KHf4Os3Au2 intermetallic in #123 was studied in r2SCAN, where its crystal density equals 14.75 g/cm³, its cohesion energy equals 6.34 eV atom⁻¹ and its Fermi-level density of states equals 0.321 per eV per atom.

Within r2SCAN, Nb3Os2CuSn3 intermetallic in #189 is found to have a crystal density of 11.53 g/cm³, a formation energy ΔE_cp relative to the most competing phases of 161 meV/atom, a cohesion energy of 5.48 eV atom⁻¹ and a Fermi-level density of states of 0.93 per eV per atom.

rubidium tungsten molybdenum arsenide (Rb3W2Mo4As6) in #139 was studied in r2SCAN, where its crystal density equals 6.94 g/cm³, its formation energy ΔE_cp relative to the most competing phases equals 43 meV/atom, its cohesion energy equals 4.20 eV atom⁻¹ and its Fermi-level density of states equals 0.13 per eV per atom.

zirconium lead phosphide (Zr2PbP) in #166 was studied in r2SCAN+rVV10, where its crystal density equals 8.02 g/cm³, its cohesion energy equals 5.59 eV atom⁻¹ and its Fermi-level density of states equals 0.706 per eV per atom.

Within r2SCAN, Al2H3F3 in #1 is found to have a crystal density of 2.40 g/cm³, a formation energy ΔE_cp relative to the most competing phases of 37 meV/atom and a cohesion energy of 4.04 eV atom⁻¹.

Within r2SCAN, Lu5Ni2Sn in I4/mcm is found to have a crystal density of 10.21 g/cm³, a formation energy ΔE_cp relative to the most competing phases of 24 meV/atom, a cohesion energy of 4.75 eV atom⁻¹ and a Fermi-level density of states of 0.77 per eV per atom.

Within r2SCAN, LaRhGe in P21/c is found to have a crystal density of 7.95 g/cm³, a formation energy ΔE_cp relative to the most competing phases of -1 meV/atom, a cohesion energy of 5.40 eV atom⁻¹ and a Fermi-level density of states of 0.27 per eV per atom.

When NpOS (P4/nmm) is measured, the density is 9.71 g/cm³ (tetragonal). NpOS in #129 was studied in r2SCAN, where its crystal density equals 9.65 g/cm³, its formation energy ΔE_cp relative to the most competing phases equals -72 meV/atom, its cohesion energy equals 6.23 eV atom⁻¹ and its Fermi-level density of states equals 0.05 per eV per atom.

magnesium gallium boride (MgGaB3) in #166 was studied in r2SCAN, where its crystal density equals 4.13 g/cm³, its formation energy ΔE_cp relative to the most competing phases equals 152 meV/atom, its cohesion energy equals 4.62 eV atom⁻¹ and its Fermi-level density of states equals 0.18 per eV per atom.

Within r2SCAN, ZrVAs in P-62m is found to have a crystal density of 7.14 g/cm³, a cohesion energy of 5.35 eV atom⁻¹ and a Fermi-level density of states of 0.28 per eV per atom.

Within r2SCAN, aluminum tungsten rhenium oxide (AlWReO8) in #10 is found to have a crystal density of 5.36 g/cm³, a formation energy ΔE_cp relative to the most competing phases of 21 meV/atom and a cohesion energy of 6.07 eV atom⁻¹.

SmTh2Al6 intermetallic in #191 was studied in r2SCAN, where its crystal density equals 6.12 g/cm³, its formation energy ΔE_cp relative to the most competing phases equals 20 meV/atom and its Fermi-level density of states equals 0.43 per eV per atom.

Within r2SCAN+rVV10, lanthanum rhodium phosphide (LaRhP) in #109 is found to have a crystal density of 7.42 g/cm³, a formation energy ΔE_cp relative to the most competing phases of -86 meV/atom, a cohesion energy of 5.93 eV atom⁻¹ and a Fermi-level density of states of 0.49 per eV per atom.

orthorhombic BiSbSe3 in Pnma was studied in r2SCAN+rVV10, where its crystal density equals 6.73 g/cm³, its formation energy ΔE_cp relative to the most competing phases equals 5 meV/atom and its cohesion energy equals 3.05 eV atom⁻¹.

Pt3Zn intermetallic in #10 was studied in PBEsol, where its crystal density equals 18.55 g/cm³ and its Fermi-level density of states equals 0.82 per eV per atom.

Within r2SCAN, BaSc2Ti3Ru4 in P4/nmm (no spin) is found to have a crystal density of 5.89 g/cm³, a cohesion energy of 5.52 eV atom⁻¹ and a Fermi-level density of states of 0.639 per eV per atom.

sodium yttrium sulfide (NaYS2) in #166 was studied in r2SCAN, where its crystal density equals 3.23 g/cm³, its formation energy ΔE_cp relative to the most competing phases equals -163 meV/atom and its cohesion energy equals 4.92 eV atom⁻¹.

Pd5Ga3 intermetallic in #55 was studied in r2SCAN, where its crystal density equals 10.57 g/cm³, its formation energy ΔE_cp relative to the most competing phases equals 13 meV/atom, its cohesion energy equals 4.26 eV atom⁻¹ and its Fermi-level density of states equals 0.39 per eV per atom.

Within r2SCAN, NdRh2In7 intermetallic in #123 is found to have a crystal density of 8.43 g/cm³, a formation energy ΔE_cp relative to the most competing phases of 1 meV/atom and a Fermi-level density of states of 0.31 per eV per atom.

Within r2SCAN+D4, NbOBr2 in C2 is found to have a crystal density of 4.79 g/cm³ and a formation energy ΔE_cp relative to the most competing phases of -43 meV/atom.

CaPtSi3 in I4mm was studied in r2SCAN, where its crystal density equals 6.03 g/cm³, its formation energy ΔE_cp relative to the most competing phases equals 12 meV/atom, its cohesion energy equals 5.04 eV atom⁻¹ and its Fermi-level density of states equals 0.27 per eV per atom.

Within r2SCAN, rubidium thallium lead fluoride (Rb5Tl2Pb2F11) in #139 is found to have a crystal density of 6.07 g/cm³, a formation energy ΔE_cp relative to the most competing phases of 53 meV/atom and a cohesion energy of 3.70 eV atom⁻¹.

Within r2SCAN, U2Fe4GeSi3 in #38 is found to have a crystal density of 8.90 g/cm³, a formation energy ΔE_cp relative to the most competing phases of 1 meV/atom, a cohesion energy of 5.13 eV atom⁻¹ and a Fermi-level density of states of 0.55 per eV per atom.

Within r2SCAN, Li6Al2GeO8 in #2 is found to have a crystal density of 2.88 g/cm³, a formation energy ΔE_cp relative to the most competing phases of 43 meV/atom and a cohesion energy of 5.02 eV atom⁻¹.

Within r2SCAN, Ni2RhZn2 in Cmmm is found to have a crystal density of 9.59 g/cm³, a formation energy ΔE_cp relative to the most competing phases of 54 meV/atom, a cohesion energy of 3.76 eV atom⁻¹ and a Fermi-level density of states of 0.57 per eV per atom.

Within r2SCAN, LaPaIr2 intermetallic in #59 is found to have a crystal density of 13.76 g/cm³, a formation energy ΔE_cp relative to the most competing phases of 43 meV/atom, a cohesion energy of 7.06 eV atom⁻¹ and a Fermi-level density of states of 0.72 per eV per atom.

PrHoAl4 intermetallic in #191 was studied in r2SCAN, where its crystal density equals 5.24 g/cm³ and its Fermi-level density of states equals 0.44 per eV per atom.

BaSbO2Cl in Cmcm was studied in r2SCAN, where its crystal density equals 5.15 g/cm³, its formation energy ΔE_cp relative to the most competing phases equals -49 meV/atom and its cohesion energy equals 4.64 eV atom⁻¹.

BaPt2 intermetallic in #191 was studied in PBE, where its crystal density equals 11.06 g/cm³, its cohesion energy equals 5.07 eV atom⁻¹ and its Fermi-level density of states equals 0.16 per eV per atom.

In experiments on K2MoO4 (C2/m), the density is 3.105 g/cm³ (monoclinic, X-ray powder diffraction). Within r2SCAN, potassium orthomolybdate (K2MoO4) in #12 is found to have a crystal density of 3.12 g/cm³, a formation energy ΔE_cp relative to the most competing phases of -135 meV/atom and a cohesion energy of 4.95 eV atom⁻¹.

Within r2SCAN+rVV10, TlPb2BrCl6 in #11 is found to have a crystal density of 5.28 g/cm³ and a cohesion energy of 2.96 eV atom⁻¹.

Within PBE, SrNiSn2 in Cmcm is found to have a crystal density of 6.38 g/cm³, a formation energy ΔE_cp relative to the most competing phases of -16 meV/atom, a cohesion energy of 3.66 eV atom⁻¹ and a Fermi-level density of states of 0.54 per eV per atom.